Computed values

crystal, space group, method, volume [Å³ per atom]
RuSn₇Ba₂₄O₄₀, "C2, no. 5", r2SCAN, 19.1